According to DFT-PBEsol, neutral Li_i in monoclinic Mn3O8Te (P2, no. 3) (24-atom cell, from the pure elements) has a defect formation enthalpy ΔHf of -2.14 eV.

According to MS-B86bl, a neutral As vacancy (site 1 of 2) in In7P2As2Sb3 (P1) (28-atom cell, from the pure elements) (remark: doubtful: it includes the strain energy of another functional's geometry) has a defect formation enthalpy ΔHf of 2.36 eV.

According to hybrid DFT (HSE06), neutral V_P (site 4 of 6) in trigonal indium gallium aluminum phosphide (InGaAl4P6) (P3m1, no. 156) (48-atom cell, from the pure elements) (remark: doubtful: it includes the strain energy of another functional's geometry) has a defect formation enthalpy ΔHf of 4.47 eV.

According to r2SCAN+rVV10, neutral V_Te in trigonal hafnium telluride (HfTe2) (P-3m1, no. 164) (under -2.4% of biaxial strain in the (0001) plane, 27-atom cell, Hf-rich) (remark: doubtful: it includes the strain energy of another functional's geometry) has a defect formation enthalpy ΔHf of 1.69 eV.